Compound & Symmetry & System & Method & Result \\
\hline
rhombohedral W2GaC & R3m, rhombohedral & +2.4% biaxial strain in the (0001) plane, other dimensions held & optB86b-vdW & DOS near E_F (about ±0.2 eV) 0.644 states/eV per atom; avg. Fermi velocity v_F 4.700 10⁵ m/s \\
tetragonal Sc2HfCu & P4/mmm, tetragonal & +1% uniaxial strain along [001] & DFT-PBEsol & DOS near E_F (about ±0.2 eV) 1.008 states/eV per atom; avg. Fermi velocity v_F 2.842 10⁵ m/s; energy relative to the unstrained structure 0.453 meV/atom; axial stress under uniaxial loading (tensile positive) 0.873 GPa \\
orthorhombic BaAgSnSb & Cmcm, orthorhombic & on the lattice of BaCuSnSb & DFT-r2SCAN & DOS near E_F (about ±0.2 eV) 0.325 states/eV per atom \\
cubic Ti2Ru6B & Fm-3m, cubic & - & HSE12 & DOS near E_F (about ±0.2 eV) 0.773 states/eV per atom \\
tetragonal MgZrSb & P4/nmm, tetragonal & - & rev-vdW-DF2 & DOS near E_F (about ±0.2 eV) 0.293 states/eV per atom \\
tetragonal Co2NbSi2 & I4/mmm, tetragonal & - & AM05 & DOS near E_F (about ±0.2 eV) 0.498 states/eV per atom \\
tetragonal NbCu & P4/mmm, tetragonal & - & DFT-PBEsol & DOS near E_F (about ±0.2 eV) 0.809 states/eV per atom; avg. Fermi velocity v_F 5.550 10⁵ m/s; modulus of rigidity (Hill average) 60.38 GPa; VRH Young's modulus 163.3 GPa; C11 260.8 GPa; C12 142.6 GPa \\
CdTi2Mo & P4/mmm & on the lattice of MgTi2Mo & vdW-DF3-opt2 & DOS near E_F (about ±0.2 eV) 0.973 states/eV per atom; avg. Fermi velocity v_F 2.949 10⁵ m/s \\
cubic Hf3TiCN3 & Pm-3m, cubic & - & MS2 & DOS near E_F (about ±0.2 eV) 0.349 states/eV per atom \\
cubic ScCu4In & F-43m, cubic & +1.6% uniaxial strain along [001] & r²SCAN+rVV10 & DOS near E_F (about ±0.2 eV) 0.097 states/eV per atom; energy relative to the unstrained structure 1.704 meV/atom; axial stress under uniaxial loading (tensile positive) 2.412 GPa \\
Hf2Sn & Cmmm & -1% biaxial strain in the (100) plane & DFT (LDA) & DOS near E_F (about ±0.2 eV) 0.623 states/eV per atom; energy relative to the unstrained structure 1.804 meV/atom; mean in-plane normal stress in the tension-positive convention -1.484 GPa \\
orthorhombic In4NAs3 & Amm2, orthorhombic & -0.75% biaxial strain in the (001) plane & DFT (LDA) & DOS near E_F (about ±0.2 eV) 0.170 states/eV per atom \\